formula, case, functional, remark, result
a free-standing (010) film of 6 cation layers cut from polar orthorhombic (Pca21) ZrO2, "polar axis c, 2×1 cell, bare, doped with 1 Sr for Zr and 1 O vacancy per 54 Å² cell, dopants in the outermost cation layer", one-shot HSE06 on r2SCAN+rVV10 orbitals and geometries, not checked against measurements, solution energy (taking up rock-salt SrO and giving off monoclinic ZrO2) -1.061 eV per Sr
free-standing (111) slab of monoclinic (P21/c) Hf0.5Zr0.5O2 with 6 cation layers, "Hf and Zr in alternate planes, bare, 1 Sr on Hf sites and 1 O vacancy per 49 Å² cell, dopants in the second cation layer", one-shot HSE06 on r2SCAN+rVV10 orbitals and geometries, not checked against measurements, solution energy (taking up rock-salt SrO and giving off monoclinic HfO2) -0.047 eV per Sr
a free-standing (100) film of 7 cation layers cut from rock salt (Fm-3m) MgO, "3×3 cell, bare, doped with 1 Sr for Mg per 79 Å² cell, dopants in the middle layers", PBEsol on r2SCAN+rVV10 geometries, not checked against measurements, solution energy (taking up rock-salt SrO and giving off rock-salt MgO) 2.612 eV per Sr; magnitude of the change on doping in the vacuum-level step 0.00 eV
"free-standing TiO2 in the rutile structure (P42/mnm, (110) slab, thickness = 6 cation layers)", "2×1, no adsorbates, 1 Sr_Ti + 1 V_O / 38 Å², dopants mid-film", LDA on r2SCAN+rVV10 geometries, not checked against measurements, solution energy (taking up rock-salt SrO and giving off rutile TiO2) 1.021 eV per Sr; magnitude of the change on doping in the vacuum-level step 0.46 eV